Within HISS, an H interstitial near where SiO2 meets the (1-100) face of GaN (amorphous SiO2 layer, 0.1 Å away from interface 1, bonded to 1 oxygen when the charge is +1 and to 1 silicon when it is -1) (remark: one site in one model; its depth differs with its charge; the same calculation in HSE06 missed its lab check) is found to have a transition level above valence band of GaN (+1/-1) of 3.26 eV. a gallium dangling bond back-bonded to three N atoms with an S atom added, near the interface of Si3N4 on the polar faces of GaN (0.6 Å inside GaN from interface 1, Si3N4/GaN on the (0001) Ga face) was studied in TASK (remark: one site in one model; the glass itself may hold the carrier; a lower structure may be missing; the passivant also bonds to other atoms; its rebonding leaves an atom further out short of a bond; the same calculation in HSE06 missed its lab check), where its transition level above valence band of GaN (+2/+1) equals 0.29 eV. F on N's site with added H near the interface of Al2O3 on GaN(0001) (0.4 Å inside GaN from interface 1, Al2O3/GaN on the (0001) Ga face) was studied in r2SCAN (remark: one site in one model; a metastable level in HSE06; includes a wider rearrangement of the stack; the same calculation in HSE06 missed its lab check), where its transition level above valence band of GaN (0/-1) equals 1.99 eV.